First-principles data

formula & space group & theory & result \\
\hline
cadmium lead sulfide CdPb$_{4}$S$_{5}$ & I4/mmm, No. 139 & DFT (LDA) & volume per atom 24.0 Å^3/atom \\
strontium magnesium telluride Sr$_{2}$MgTe$_{3}$ & P$\bar{3}$m1, No. 164 & HSE06+BSE & n at 589 nm including e–h interaction 2.954 \\